First-principles data

crystal & symmetry & system & theory & result \\
\hline
HfVGe & P4/nmm & (100) surface, 7.3 Å film & DFT (r2SCAN) & work function Φ 4.17 eV \\
indium germanate & Fd-3m & Re$_{Ge}$ defect, substituted fraction x = 1/8 & HSE12s & calculated HOMO-LUMO gap 1.722 eV; M$_{tot}$ per cell 3 Bohr magnetons \\